First-principles data

B2Fe5Hf2W (P4/mbm) | r2SCAN + spin-orbit coupling | magnetocrystalline anisotropy energy per unit volume 0.079 MJ/m³ | magnetocrystalline energy 0.057 meV per magnetic atom
MnNaO8S2 (C2/m) | r2SCAN + spin-orbit coupling | magnetocrystalline anisotropy energy per unit volume 0.058 MJ/m³ | magnetocrystalline energy 0.053 meV per magnetic atom
Co3Ni2Rh (Fddd) | r2SCAN + spin-orbit coupling | magnetocrystalline anisotropy energy per unit volume 0.022 MJ/m³ | magnetocrystalline energy 0.0019 meV per magnetic atom
Lu2CoAl3 (P63/mmc) | r2SCAN + spin-orbit coupling | magnetocrystalline anisotropy energy per unit volume 0.18 MJ/m³ | magnetocrystalline energy 0.12 meV per magnetic atom
Ba2Fe2O5 (P4/mmm) | r2SCAN + spin-orbit coupling | magnetocrystalline anisotropy energy per unit volume -0.54 MJ/m³ | magnetocrystalline energy -0.22 meV per magnetic atom
CoCrZn2 (P4mm) | r2SCAN + spin-orbit coupling | magnetocrystalline anisotropy energy per unit volume 0.020 MJ/m³ | magnetocrystalline energy 0.0031 meV per magnetic atom
AlCrW (Pnma) | r2SCAN + spin-orbit coupling | magnetocrystalline anisotropy energy per unit volume 1.11 MJ/m³ | magnetocrystalline energy 0.30 meV per magnetic atom
CoNiRuW (Pmmm) | r2SCAN + spin-orbit coupling | magnetocrystalline anisotropy energy per unit volume 0.25 MJ/m³ | magnetocrystalline energy 0.078 meV per magnetic atom
MnH2S2 (C2/m) | r2SCAN + spin-orbit coupling | magnetocrystalline anisotropy energy per unit volume 0.081 MJ/m³ | magnetocrystalline energy 0.040 meV per magnetic atom
SrCo4B4 (P42/n) | r2SCAN + spin-orbit coupling | magnetocrystalline anisotropy energy per unit volume -0.064 MJ/m³ | magnetocrystalline energy -0.0094 meV per magnetic atom
CoNbPt2 (Pmmn) | r2SCAN + spin-orbit coupling | magnetocrystalline anisotropy energy per unit volume 1.04 MJ/m³ | magnetocrystalline energy 0.38 meV per magnetic atom
Co3InB (Pm-3m) | r2SCAN + spin-orbit coupling | magnetocrystalline anisotropy energy per unit volume -1.20 MJ/m³ | magnetocrystalline energy -0.22 meV per magnetic atom
Ni16Y2Zn (R3m) | r2SCAN + spin-orbit coupling | magnetocrystalline anisotropy energy per unit volume 0.99 MJ/m³ | magnetocrystalline energy 0.091 meV per magnetic atom | magnetic anisotropy field H_K 6.9 T | magnetic hardness parameter √(K/(μ₀M_s²)) 3.08 | theoretical (BH)_max 26 kJ/m³
hcp palladium (P63/mmc) | r2SCAN + spin-orbit coupling | magnetocrystalline anisotropy energy per unit volume -3.49 MJ/m³ | magnetocrystalline energy -0.33 meV per magnetic atom
Sc3FePd2 (P4/mmm) | r2SCAN + spin-orbit coupling | magnetocrystalline anisotropy energy per unit volume -0.21 MJ/m³ | magnetocrystalline energy -0.13 meV per magnetic atom
CoFe2Pt6 (Fmmm) | r2SCAN + spin-orbit coupling | magnetocrystalline anisotropy energy per unit volume 0.066 MJ/m³ | magnetocrystalline energy 0.018 meV per magnetic atom
Pd2VAl (P4/mmm) | r2SCAN + spin-orbit coupling | magnetocrystalline anisotropy energy per unit volume 0.14 MJ/m³ | magnetocrystalline energy 0.052 meV per magnetic atom
Ni6CuZn2 (C2/m) | r2SCAN + spin-orbit coupling | magnetocrystalline anisotropy energy per unit volume 0.32 MJ/m³ | magnetocrystalline energy 0.049 meV per magnetic atom | magnetic anisotropy field H_K 3.6 T | magnetic hardness parameter √(K/(μ₀M_s²)) 2.83 | theoretical (BH)_max 10 kJ/m³
ScMnZn4 (F-43m) | r2SCAN + spin-orbit coupling | magnetocrystalline anisotropy energy per unit volume -0.19 MJ/m³ | magnetocrystalline energy -0.11 meV per magnetic atom
Fe5Ni6V (C2/m) | r2SCAN + spin-orbit coupling | magnetocrystalline anisotropy energy per unit volume 0.029 MJ/m³ | magnetocrystalline energy 0.0020 meV per magnetic atom
Al2MgNi9 (P4/mmm) | r2SCAN + spin-orbit coupling | magnetocrystalline anisotropy energy per unit volume 0.024 MJ/m³ | magnetocrystalline energy 0.0022 meV per magnetic atom
FeGaIr6 (P4/mmm) | r2SCAN + spin-orbit coupling | magnetocrystalline anisotropy energy per unit volume -14.3 MJ/m³ | magnetocrystalline energy -10 meV per magnetic atom
molybdenum iron boride (Immm) | r2SCAN + spin-orbit coupling | magnetocrystalline anisotropy energy per unit volume 0.22 MJ/m³ | magnetocrystalline energy 0.071 meV per magnetic atom
MnZn5 (P4/mmm) | r2SCAN + spin-orbit coupling | magnetocrystalline anisotropy energy per unit volume 0.026 MJ/m³ | magnetocrystalline energy 0.014 meV per magnetic atom | magnetic anisotropy field H_K 0.14 T | magnetic hardness parameter √(K/(μ₀M_s²)) 0.38 | theoretical (BH)_max 36 kJ/m³